Calculated properties

RPBE//r2SCAN+rVV10 run on amorphous HfF4, reaction Hf(NH3)* + 4 F* → Hf vacancy + HfF4(NH3)(g) at a top Hf atom (originally bonded to 6 F), 1.39 nm² cell (remark: not checked against measurements; one site of one small amorphous model) finished: desorption energy of the etching product = 0.94 eV
GGA-PBEsol run on the Σ17 (223)[1-10] symmetric tilt grain boundary in fcc Rh (remark: the same calculation in r2SCAN missed its lab check) finished: grain-boundary energy, γGB = 1.287 J m⁻²
RPBE//rev-vdW-DF2 run on c-C(CCH)CHCH(O)CHCHCH/Mo(111) (remark: the same calculation in rev-vdW-DF2 missed its lab check) finished: reaction energy to form it from the gases CH4, H2O and H2 = 9.76 eV
HSE06 on r2SCAN geometries run on amorphous InGaZnO4 with a low mass density of 5.53 g cm⁻³, O atom (neighbours Zn at 1.87 Å (which has 4 O), Zn at 1.89 Å (4 O), In at 2.12 Å (5 O); 2.62 Å from the defect) at interstitial H (charge 0; as H on metal; nearest metals Zn at 1.7 Å, In at 2.4 Å, Zn at 2.7 Å, Zn at 3.0 Å and Zn at 3.8 Å) (remark: a learned potential made the glass; the structure isn't a minimum in HSE06; this form is never the stable one in HSE06) finished: s-like net spin within the atom's PAW radius = 0.004 electrons, p-projected spin density integrated over the atomic PAW sphere = 0.129 electrons
rev-vdW-DF2 run on CH3CH2CH2CH/Ni(111) (remark: this method missed its lab check) finished: E_f (vs. CH4(g), H2(g)) = 2.43 eV
HSE06 on r2SCAN+rVV10 geometries run on polar orthorhombic (Pca21) Hf0.5Zr0.5O2 with Gd on 6.25% of the cation sites and compensating vacancies on 1.56% of the O sites, (001) layer, -3% biaxial strain, one quasi-random Hf15Zr15Gd2O63 structure, lowest polarization-inversion path found with no constraint on the path, 32 formula units (remark: 4f levels left out) finished: theoretical bandgap (at the transition state) = 5.01 eV
r2SCAN+rVV10 run on H/Si0.5Ge0.5(100)-(2×1) at a coverage of one H on each dimer atom, etch step (*Ge)(*Si)SiF2 + HF(g) → (*Ge)SiF3 + *SiH (HF breaking the Si-Si back bond; once the site has reacted with 1 HF), at the Si that starts bonded to F at 1.60, F at 1.61, Si at 2.35 and Ge at 2.39 Å, whose 2.35 Å bond breaks, 1.22 nm² cell (remark: one random arrangement of the alloy) finished: change in outward dipole moment per cell from the initial surface to the transition state = -0.08 e Å, q_Hirshfeld(reacting F, TS) = -0.10 e, q_Hirshfeld(reacting H, TS) = 0.06 e, change Δp in the outward component of the cell's electric dipole moment from the starting surface to the final state with products adsorbed = -0.07 e Å
CCSD(T)//ωB97X-D3(BJ) run on the gas-phase dissociative electron attachment e⁻ + SiEt(NMe2) → Si(NMe2)⁻ + C2H5 (remark: not checked against measurements; a ground state's spin is unsure) finished: thermodynamic energy threshold E_thr at 0 K = 2.75 eV
r²SCAN run on amorphous In2O3, In atom (bonded to 6 O; 3.60 Å from the defect) at an O vacancy (charge +2; the missing O was bonded to 3 In; nearest metals In at 2.2 Å, In at 2.4 Å, In at 2.6 Å, In at 3.2 Å and In at 3.6 Å) (remark: not checked against measurements; a learned potential made the glass; without the cell's charged background, about 0.2 eV higher per unit of positive charge; with the core hole its sign may differ) finished: initial-state indium 1s core-electron binding energy minus its mean value in the film without defects = 0.00 eV, defect-induced initial-state shift in the In 1s binding energy of the same atom = 0.12 eV
rev-vdW-DF2 run on subsurface interstitial H under the Si-terminated IrSi(011) surface, axes b < a < c, the most weakly bound atom of an adsorbed layer of 10.2 H atoms/nm² (8 per cell), with the others left on the surface, most stable site up to 2.15 Å deep (remark: this method missed its lab check on pure metals) finished: ΔE relative to on-surface H = 1.29 eV
PBE0-D3(BJ)//ωB97X-D3(BJ) run on gas-phase dissociative ionization e⁻ + ZnMe2(py) → ZnMe2⁺ + pyridine + 2 e⁻, py: pyridine (remark: not checked against measurements) finished: thermodynamic energy threshold E_thr at 0 K = 9.18 eV
r2SCAN+rVV10 run on (111) face of silicon with one hydrogen atom chemisorbed on every outermost atom, reaction Si-H* + ZrCl4 → Si-ZrCl3* + HCl (ligand exchange on a hydrogen-ended surface), simulation cell of area 1.15 nm² finished: ZPVE correction to ΔE‡ referenced to the adsorbed reactants = -0.06 eV, change in zero-point energy from the separated reactants to the transition state = -0.05 eV, ZPE(adsorbed pre-reaction complex) − ZPE(separated reactants) = 0.01 eV, ZPE correction to the reaction energy from separated reactants to separated products = -0.05 eV
rev-vdW-DF2 run on an adlayer of CH3C on Al/Ir-terminated IrAl(110), 1.02 nm² cell (remark: not checked against measurements; at best metastable in rev-vdW-DF2; a forced packing, past saturation; lies above a mixture of thinner and denser layers in rev-vdW-DF2) finished: adlayer formation energy per adsorbate at 10.8/nm², with gaseous CH4 and H2 as reference states = 2.89 eV
ωB97M-V//r2SCAN+rVV10 run on AlN(0001) with a mixed 3:1 NH2:NH3 termination, one group on every top Al atom, reaction N-H* + HfCp(OMe)3 → N-Hf(C5H5)(OMe)2* + MeOH (HfCp(OMe)3 = (cyclopentadienyl)trimethoxohafnium), supercell area of 1.00 nm² (remark: r2SCAN+rVV10 missed its lab check on barriers; a lower path may exist; the polar slab has an unscreened field) finished: activation barrier relative to the adsorbed state = 1.29 eV, TS energy relative to separated reactants = 0.41 eV
LAK on r2SCAN geometries run on amorphous In-Zn oxide (In:Zn = 1:2), O atom (bonded to 2 In and 2 Zn; 2.94 Å from the defect) at an O vacancy holding two H (charge +2; as one H on metal and a hydroxyl; the missing O was bonded to 2 In and 2 Zn; nearest metals Zn at 1.9 Å, In at 2.0 Å, In at 2.3 Å, Zn at 3.0 Å and Zn at 3.5 Å) (remark: such values missed their lab check; a learned potential made the glass; the sign means little, as η is near 1) finished: C_Q(¹⁷O) = -2.74 MHz
PBE0-D3(BJ) run on gas-phase reaction Zr(OMe)3(OEt) → Zr(OMe)3 + OEt (remark: not checked against measurements) finished: BDE_298 = 447.7 kJ/mol, entropy of reaction at 298 K and 1 bar = 187 J/(mol K)